First-principles data

Within HSE06@PBE, monoclinic In2AlGaN4 [Cm] (-1% biaxial strain in the (100) plane) is found to have a computed smallest direct gap of 1.974 eV.